First-principles data

Calculations on tungsten(VI) nitride chloride (P-1, No. 2) with r²SCAN+D4 yield an E_f of -0.97 eV atom⁻¹.

Calculations on PtAsSe (Pbcn, No. 60) with HSE06+D3 yield an E_f of -0.42 eV atom⁻¹.